DFT results

Q: What does rev-vdW-DF2 give for the decomposition of surface-bound Rh(CH3C(O)CHC(CH2)O)(acac) to adsorbed rhodium mono(acetylacetonate) and adsorbed CH3C(O)CHC(CH2)O on the rhodium (111) surface (acac: acetylacetonate) (remark: DFT didn't follow the whole path)?
A: The Rh-O distance in the transition state (breaking bond) is 2.47 Å, the magnitude of the transition state's imaginary frequency (rigid slab) is 115 cm-1, the net Bader charge on the adsorbate in the transition state is -0.62 e and the zero-point correction to the forward barrier is -0.04 eV.